Formula  Symmetry  Method  Electrical resistivity at 300 K [uOhm cm]
titanium nitride (Ti4N5)  I4/m  PBEsol  42.7
WNiB2  Pnma  r2SCAN  25.3
strontium digallide (SrGa2)  P6/mmm  PBEsol  31.3
Sc5P4S  I4/m  r2SCAN  14.1